Compound, System, Theory, Remark, Result
"V-substituted 4H-SiC (P63mc, 2.78% of C atoms replaced, dopant density 1.3×10²¹ cm⁻³)", "neutral periodic dopants at a hexagonal site (4 Si neighbours), undoped r2SCAN lattice, m site symmetry, no spin-orbit", TASK on r2SCAN geometries, "not checked against measurements; another form is close in energy, and other methods may prefer it", "shift of the valence band maximum on doping, referenced to the host atomic cores -0.129 eV; Bloch spectral weight of the VB edge 82 %; atom-projected weight of V at the valence band edge EV 0.8 %; valence-band-edge spin splitting ΔEv (minority − majority) 0.009 eV; CBM energy of the doped crystal relative to the pristine CBM, after alignment at the host cores -0.081 eV; remaining spectral weight at the bottom of the conduction band 81 %"
"fluorine-doped anatase TiO2 (I41/amd), 0.781% O-site substitution, 4.6×10²⁰ cm⁻³", "periodic dopants in the neutral charge state, lattice vectors of the r2SCAN-relaxed undoped host, spin-orbit effects omitted", LAK on r2SCAN geometries, not checked against measurements, "shift of the valence band maximum on doping, referenced to the host atomic cores -0.024 eV; Bloch spectral weight of the VB edge 99 %; atom-projected weight of F at the valence band edge EV 0.0 %; CBM energy of the doped crystal relative to the pristine CBM, after alignment at the host cores 0.014 eV; remaining spectral weight at the bottom of the conduction band 99 %; F character of the CBM 0.0 %"
"F-doped 2H-MoTe2 (P63/mmc, 6.25% of Te sites substituted, 1.6×10²¹ cm⁻³)", "bulk vdW solid, neutral dopant array, undoped-host lattice parameters from r2SCAN+rVV10, site point group 3m, SOC off", HSE06 on r2SCAN+rVV10 geometries, "not checked against measurements; another form is close in energy, and other methods may prefer it", "shift of the valence band maximum on doping, referenced to the host atomic cores -0.130 eV; Bloch spectral weight of the VB edge 83 %; atom-projected weight of F at the valence band edge EV 0.4 %; valence-band-edge spin splitting ΔEv (minority − majority) 0.075 eV; CBM energy of the doped crystal relative to the pristine CBM, after alignment at the host cores 0.242 eV; remaining spectral weight at the bottom of the conduction band 62 %"
"fluorine-doped anatase TiO2 (I41/amd), 1.56% O-site substitution, 9.1×10²⁰ cm⁻³", "periodic dopants in the neutral charge state, lattice vectors of the r2SCAN-relaxed undoped host, spin-orbit effects omitted", LAK on r2SCAN geometries, not checked against measurements, "shift of the valence band maximum on doping, referenced to the host atomic cores -0.046 eV; Bloch spectral weight of the VB edge 98 %; atom-projected weight of F at the valence band edge EV 0.1 %; CBM energy of the doped crystal relative to the pristine CBM, after alignment at the host cores 0.025 eV; remaining spectral weight at the bottom of the conduction band 99 %; F character of the CBM 0.0 %"
AlAs (space group F-43m) doped with 6.8×10²⁰ cm⁻³ Sn occupying 3.12% of the Al sublattice, "periodic dopants in the neutral charge state, lattice vectors of the r2SCAN-relaxed undoped host, spin-orbit effects omitted", TASK on r2SCAN geometries, "not checked against measurements; dopant states pin the Fermi level, so the carrier count is an estimate", "shift of the valence band maximum on doping, referenced to the host atomic cores -0.017 eV; Bloch spectral weight of the VB edge 99 %; atom-projected weight of Sn at the valence band edge EV 1.2 %; valence-band-edge spin splitting ΔEv (minority − majority) 0.014 eV; CBM energy of the doped crystal relative to the pristine CBM, after alignment at the host cores -0.046 eV; remaining spectral weight at the bottom of the conduction band 99 %"
P-4m2 InAlP2 doped with 1.4×10²¹ cm⁻³ Ge (12.5% of the Al sites), "ordered alloy, neutral dopants in a periodic supercell, undoped r2SCAN lattice parameters, without SOC", TASK on r2SCAN geometries, not checked against measurements, "shift of the valence band maximum on doping, referenced to the host atomic cores -0.025 eV; Bloch spectral weight of the VB edge 99 %; atom-projected weight of Ge at the valence band edge EV 0.7 %; valence-band-edge spin splitting ΔEv (minority − majority) 0.043 eV; CBM energy of the doped crystal relative to the pristine CBM, after alignment at the host cores -0.039 eV; remaining spectral weight at the bottom of the conduction band 99 %"
"Si-substituted AlAs (F-43m, As-site dopant fraction 6.25%, dopant concentration 1.4×10²¹ cm⁻³)", "periodic dopants in the neutral charge state, lattice vectors of the r2SCAN-relaxed undoped host, spin-orbit effects omitted", r²SCAN, not checked against measurements, "shift of the valence band maximum on doping, referenced to the host atomic cores 0.247 eV; Bloch spectral weight of the VB edge 85 %; atom-projected weight of Si at the valence band edge EV 12 %; CBM energy of the doped crystal relative to the pristine CBM, after alignment at the host cores 0.069 eV; remaining spectral weight at the bottom of the conduction band 99 %; Si character of the CBM 2.0 %"
"Se-substituted AlSb (F-43m, Sb-site dopant fraction 6.25%, dopant concentration 1.1×10²¹ cm⁻³)", "periodic impurity array (q = 0), undoped r2SCAN+rVV10 latt. params., w/o SOC", LAK on r2SCAN geometries, not checked against measurements, "shift of the valence band maximum on doping, referenced to the host atomic cores -0.108 eV; Bloch spectral weight of the VB edge 93 %; atom-projected weight of Se at the valence band edge EV 1.5 %; CBM energy of the doped crystal relative to the pristine CBM, after alignment at the host cores -0.133 eV; remaining spectral weight at the bottom of the conduction band 66 %; Se character of the CBM 9.7 %"
4H-SiC (P63mc) with O on 2.78% of the Si sites (1.3×10²¹ cm⁻³), "periodic array of neutral dopants, site beside 4 C (hexagonal), at the undoped r2SCAN lattice, site symmetry m, no spin-orbit coupling", r²SCAN, "not checked against measurements; another form is close in energy, and other methods may prefer it", "shift of the valence band maximum on doping, referenced to the host atomic cores 0.057 eV; Bloch spectral weight of the VB edge 82 %; atom-projected weight of O at the valence band edge EV 7.0 %; valence-band-edge spin splitting ΔEv (minority − majority) 0.043 eV; CBM energy of the doped crystal relative to the pristine CBM, after alignment at the host cores 0.172 eV; remaining spectral weight at the bottom of the conduction band 89 %"
"F-substituted rutile GeO2 (P42/mnm) ([F] = 1.5×10²¹ cm⁻³, 2.08% of O sites)", "periodic dopants in the neutral charge state, lattice vectors of the r2SCAN-relaxed undoped host, spin-orbit effects omitted", HSE06 on r2SCAN geometries, not checked against measurements, "shift of the valence band maximum on doping, referenced to the host atomic cores -0.063 eV; Bloch spectral weight of the VB edge 98 %; atom-projected weight of F at the valence band edge EV 0.2 %; CBM energy of the doped crystal relative to the pristine CBM, after alignment at the host cores -0.260 eV; remaining spectral weight at the bottom of the conduction band 99 %; F character of the CBM 0.5 %"